First-principles data

When CH2NH* dissociation into CH2* and NH* on the Co/Si-terminated CoSi(100) surface is calculated with RPBE//rev-vdW-DF2 (remark: not checked against measurements), the reaction energy (each species adsorbed separately) is 0.35 eV.
We ran r²SCAN+rVV10 on an inhibitor layer of octylphosphonic acid (bound by OctPO3H2 → PC8H18O3* + ½ H2) on bare W(110) (1.48 nm² cell) (remark: this method missed its lab check on layers' densities and losses) and found that its reaction energy per added molecule (from 0 to 0.7 per nm²) is -3.37 eV, its reaction energy per added molecule (from 0.7 to 1.3 per nm²) is -3.56 eV, its reaction energy per added molecule (from 1.3 to 2 per nm²) is -3.07 eV, its reaction energy per added molecule (from 2 to 2.7 per nm²) is -2.81 eV, its reaction energy per added molecule (from 2.7 to 3.4 per nm²) is -3.65 eV and its reaction energy per added molecule (from 3.4 to 4 per nm²) is -4.37 eV.
When CN overlayer on δ-Ni2Si(100) with Ni termination (Miller indices for b < a < c) (1.05 nm² cell) is calculated with rev-vdW-DF2, the work function (6.7 per nm²) is 7.22 eV, the mean Bader charge per adsorbate (6.7 per nm²) is -0.62 e, the work function (7.6 per nm²) is 7.07 eV and the mean Bader charge per adsorbate (7.6 per nm²) is -0.67 e.
We ran a collision-limit estimate on ωB97M-V//PBE0-D3(BJ) with Lindemann falloff on the gas-phase reaction ScCp2Cl → ScCp2 + Cl (remark: not checked against measurements) and found that its log10 of an upper bound on the rate constant in s⁻¹ (300 °C, in 100 Pa of N2) is -26.6.
We ran r²SCAN+rVV10 on N,N'-diisopropylacetamidine adsorbed on hydroxylated α-Al2O3(0001), with 15.3 bridging OH per nm² (coverage 0.73 per nm², intact) and found that its shortest hydrogen bond (O-H···N, from the surface's H to the acceptor) is 2.17 Å and its largest change in C-N bond length on adsorption is 0.010 Å.
When the reaction O-H* + Hf(NEtMe)4 → O-Hf(NEtMe)3* + HNEtMe (Hf(NEtMe)4 = tetrakis(ethylmethylamido)hafnium) on β-Si3N4(0001) surface terminated with 6.0 OH nm⁻² and 6.0 NH nm⁻² (1.50 nm² cell, gas at 10 Pa) is calculated with transition-state theory on ωB97M-V//r²SCAN+rVV10 (remark: r2SCAN+rVV10 missed its lab check on sticking probabilities; an upper limit; no saddle was found; the slab has a lower form), the log10 of the net rate per site in s⁻¹, ignoring competing reactions (150 °C) is 4.1, the log10 of the net rate per site in s⁻¹, ignoring competing reactions (250 °C) is 4.1, the log10 of the net rate per site in s⁻¹, ignoring competing reactions (350 °C) is 4.0 and the log10 of the net rate per site in s⁻¹, ignoring competing reactions (450 °C) is 4.0.
When CH3C(CH)CH2* → CH3C(CH)CH* + H* on Al/Ir-terminated IrAl(110) is calculated with RPBE//rev-vdW-DF2 (remark: not checked against measurements), the reaction energy (each species adsorbed separately) is -0.35 eV.
We ran ωB97X-D3(BJ) on gaseous AlMeI2⁻ (doublet, anion of: diiodo(methyl)aluminium) and found that its Hirshfeld charge on the Al atom is 0.07 e, its Hirshfeld charge on the methyl ligand is -0.31 e, its Hirshfeld charge on each I atom is -0.38 e, its Hirshfeld spin population on the Al atom is 0.71, its Hirshfeld spin population on the methyl ligand is 0.10 and its Hirshfeld spin population on each I atom is 0.10.
When the gas-phase reaction TaCl5 → TaCl4 + Cl is calculated with r²SCAN+rVV10//PBE0-D3(BJ), the reaction enthalpy at 298 K is 366.2 kJ/mol.
When C2H5SH adsorbed on the clean MgO(100) surface (coverage 0.71 per nm², intact) is calculated with r²SCAN+rVV10, the net Bader charge on the adsorbate is -0.09 e and the vacuum level shift on adsorption is 0.04 eV.
We ran hybrid DFT (HSE06) on substitutional Cu on the Hf site (Cu_Hf) in HZO (space group Pc) (polar orthorhombic phase, Hf and Zr in alternate (001) planes, charge -1, spin 1, about C1 symmetry, nucleus: O with 1 Cu at 2.07 Å, 2 Zr at 2.14 to 2.28 Å and 1 Hf at 2.25 Å, 2.07 Å from the atom with the most spin) and found that its net p spin on the atom (in its PAW sphere) is 0.107 electrons.
When a surface Ir atom (bonded to 9 Ir, and to Cl of the adsorbate; level with the adsorbate-free surface's top heavy atom; one of 3 alike) beside reacted SiCl2 (split into ClSi (on Ir) and Cl (on Ir)) on pristine iridium (111) substrate (coverage 0.98 per nm²) is calculated with RPBE ΔSCF on r²SCAN+rVV10 geometries (remark: its lab check passed, but had no case like this; other products may be lower), the core-level Ir 4f7/2 binding energy (from the Fermi level, calibrated to one measured line) is 60.48 eV and the core-level Ir 4f7/2 binding-energy shift (relative to the substrate's own line) is -0.33 eV.
When substitutional Zn on the Al site (Zn_Al) in CuAu-I GaAlAs2 (an ordered alloy) is calculated with r²SCAN with HSE06 band edges + a hydrogenic model with r²SCAN's band mass (remark: this method missed its lab check), the transition level above valence band (0/-1) is 0.04 eV and the transition level below conduction band (0/-1) is 1.81 eV.
We ran DD-r²SCAN on the C vacancy neighboring substitutional Cl on the C site (V_C–Cl_C) in 4H-silicon carbide (on the hexagonal site of C and the hexagonal site of C, net spin 0 μB at charge +1 and 1 μB at charge 0) and found that its transition level above valence band (+1/0) is 2.65 eV and its transition level below conduction band (+1/0) is 0.85 eV.
We ran r²SCAN+rVV10//rev-vdW-DF2 on cyclo[C(CH(CH3)2)CH(O)CHC(CH2)CHCH]* on Ru(0001) (remark: the same calculation in rev-vdW-DF2 missed its lab check) and found that its formation energy (against CH4(g), H2O(g) and H2(g)) is 7.49 eV.
We ran scalar-relativistic ωB97M-V on an isolated Sr⁰–Sb⁰ atom pair (lowest electronic state found, classical scattering by the repulsive part of the potential, by centre-of-mass energy) (remark: not checked against measurements) and found that its momentum-transfer cross section (at 100 eV) is 5.57 Å², its momentum-transfer cross section (at 300 eV) is 3.39 Å², its momentum-transfer cross section (at 1000 eV) is 1.86 Å² and its momentum-transfer cross section (at 3000 eV) is 0.978 Å².
When ScNi (space group Pm-3m) ((111) top surface, current along [10-1], single crystal with fully diffuse surfaces) is calculated with r²SCAN + a Boltzmann size-effect model (remark: not checked against measurements; its bulk resistivity comes from a calculation that missed its lab check), the thin-film resistivity at 295 K (5 nm thick) is 17.2 μΩ cm, the thin-film resistivity at 295 K (10 nm thick) is 12.6 μΩ cm and the thin-film resistivity at 295 K (20 nm thick) is 10.3 μΩ cm.
We ran optB88-vdW//r²SCAN+rVV10 on the reaction [C4H9O3P]H* + MoCl5 → [C4H9O3P]MoCl4* + HCl at a full inhibitor layer of butylphosphonic acid (bound by BuPO3H2 + OH* → PC4H10O3* + H2O; 3.3 per nm²), less one molecule per cell, on OH-terminated amorphous HfO2 (6.7 OH nm⁻²) (1.19 nm² cell) (remark: not checked against measurements; from a constrained structure, not a true saddle; one patch of a glass that a learned potential made; the true top may be higher) and found that its transition-state energy (relative to the separated reactants) is 0.26 eV and its activation barrier (from the adsorbed state) is 1.75 eV.
When diffusion of Sn-site Si via Sn vacancies in rutile stannic oxide (path: the lowest for long-range travel along one line, charge -4) is calculated with DFT-PBEsol (remark: not checked against measurements), the migration barrier is 2.26 eV.
When the gas-phase reaction CH3CH(CH3)NC(CH3)NC(CH3)CH3 → CH3CHNC(CH3)NC(CH3)CH3 + CH3 is calculated with r²SCAN-D4//PBE0-D3(BJ) (remark: not checked against measurements), the reaction enthalpy at 298 K is 264.7 kJ/mol.
We ran DFT (LDA) on a 5-layer stack of MoS2 in AbA CaC BcB CbC BcB stacking (sites lettered from the bottom, anions in capitals) (remark: not checked against measurements) and found that its spacing between the facing atomic planes of layers 1 and 2 (from the bottom) is 2.894 Å, its spacing between the facing atomic planes of layers 2 and 3 (from the bottom) is 2.898 Å, its spacing between the facing atomic planes of layers 3 and 4 (from the bottom) is 2.929 Å and its spacing between the facing atomic planes of layers 4 and 5 (from the bottom) is 2.926 Å.
When lutetium-doped HfO2, monoclinic P21/c polymorph, 12.5% cation-site substitution, 3.12% of O sites vacant as compensation (stress-free, one quasi-random Hf28Lu4O62 cell) is calculated with HSE06 on r²SCAN+rVV10 geometries (remark: not checked against measurements), the calculated band gap (counting any defect levels) is 5.23 eV.
When gaseous In(OH)3⁺ (doublet, cation of: trihydroxoindium) is calculated with ωB97X-D3(BJ), the shortest In-O distance (center to ligand) is 1.900 Å, the longest In-O distance (center to ligand) is 2.314 Å, the smallest O-In-O angle is 90 degrees and the largest O-In-O angle is 177 degrees.
When gaseous Bi(NMe2) (name: (dimethylamido)bismuth) is calculated with binary-encounter-Bethe (BEB) theory on Hartree-Fock orbitals with an ωB97M-V threshold (remark: not checked against measurements; its ionization threshold is unsure; a ground state's spin is unsure), the total electron-impact ionization cross section at 50 eV is 12.5 Å², the total electron-impact ionization cross section at 70 eV is 12.8 Å², the total electron-impact ionization cross section at 100 eV is 12.1 Å², the total electron-impact ionization cross section at 200 eV is 9.23 Å², the total electron-impact ionization cross section at 500 eV is 5.26 Å² and the total electron-impact ionization cross section at 1000 eV is 3.15 Å².
When the cleavage of the Ge-H bond in GeH(GeH3)2-H (Ge cluster model) by aqueous HF2⁻ (no further explicit waters, etchant at 1 mol/L, direct path with no adduct) is calculated with ωB97M-V/C-PCM//B3LYP-D4 (remark: this method missed its lab check; the change with temperature is unreliable; with so few waters the separated reactants lie too high, so the etchant seems too reactive; ωB97M-V's barriers for Ge and SiGe are far above those from measured etch rates), the log10 of the Eyring rate per bond in s⁻¹ (80 °C, 1 mol/L of etchant) is -6.7.
We ran harmonic transition-state theory on RPBE//rev-vdW-DF2 on the reaction AlH(N(CH3)2)* → AlH* + N(CH3)2* on Al-terminated RuAl(100) and found that its log10 of the forward rate constant in s⁻¹ (200 °C) is 3.5, its log10 of the forward rate constant in s⁻¹ (300 °C) is 5.4, its log10 of the forward rate constant in s⁻¹ (400 °C) is 6.7 and its log10 of the backward rate constant in s⁻¹ (300 °C, per site at unit coverages) is 9.4.
When the aqueous oxidation of the Si-H bond of Si(SiH3)3-H (a cluster model of silicon) by H2O2 with HF (3 further explicit waters, etchant at 1 mol/L, its parts already together, one-step oxidation) is calculated with PBE0-D3(BJ)/SMD//B3LYP-D4 (remark: this method missed its lab check; the change with temperature is unreliable; B3LYP-D4 and ωB97M-V disagree, so the saddle may be misplaced), the log10 of the Eyring rate per bond in s⁻¹ (80 °C, 1 mol/L of preassociated etchant) is -7.8.
When the etch step *Al + *H → AlH(g) (the Al is an adatom, and takes H from the terrace) on Al(111) with 0.9×10¹⁴ H/cm² on its terrace (1.10 nm² cell) is calculated with RPBE//r²SCAN+rVV10 (remark: not checked against measurements; the saddle may be that of another motion), the activation barrier is 0.07 eV, the reverse barrier (from the adsorbed products) is 0.43 eV and the overall barrier (largest rise from any state to a later one, desorption included) is 1.63 eV.
We ran HISS on fluorine incorporated in place of oxygen in an amorphous In-Ga-O network (In-to-Ga ratio of 2 to 1) (at an O site originally bonded to Ga at 1.87 Å, Ga at 1.89 Å, In at 2.41 Å, In at 2.47 Å) (remark: a learned potential made the glass; not checked against measurements; one site in one model) and found that its reaction energy of filling the O vacancy (negative if favourable) (from ½F2, charge 0 when empty and +1 when filled, Fermi level at the conduction band minimum) is -4.58 eV and its reaction energy of filling the O vacancy (negative if favourable) (from ½F2, charge +2 when empty and +1 when filled, Fermi level at the conduction band minimum) is -4.73 eV.
When one Cl2 molecule in organosilicate glass (SiCOH) with one methyl group to three Si (modelled as Si30C10O55H30) (at one cell's bottleneck, in a ring of 13 Si and 13 O atoms, centred 1.66 Å from the nearest atom of the undisturbed glass, closest contact Cl to H 2.61 Å) is calculated with transition-state theory on r²SCAN+rVV10 (remark: not checked against measurements; the glass is a bond-switching model; may hold only below about 10^4 Pa; a lower path may be missing; uncertain by an order of magnitude or more; a real film may be far more permeable), the log10 of the permeability in mol/(m s Pa) (that cell's, dilute gas, 25 °C) is -27.4.
We ran PBE0-D3(BJ)//ωB97X-D3(BJ) on the gas-phase ion-pair formation e⁻ + W(CO)(NO) → W(NO)⁻ + CO⁺ + e⁻ (remark: not checked against measurements; a ground state's spin is unsure) and found that its thermochemical threshold energy at 0 K is 14.22 eV.
We ran HSE06 on r²SCAN geometries on a Zn atom (bonded to 4 O; 3.01 Å from the defect) at an O vacancy holding two H (charge 0; as one H on metal and a hydroxyl; the missing O was bonded to 3 In; nearest metals In at 2.0 Å, In at 2.1 Å, In at 2.3 Å, Zn at 3.0 Å and Zn at 3.2 Å) in amorphous InGaZnO4 (remark: such values missed their lab check; a learned potential made the glass; it may ionize in a larger cell; includes a lasting rearrangement of the glass) and found that its quadrupole coupling C_Q of ⁶⁷Zn is 30.0 MHz.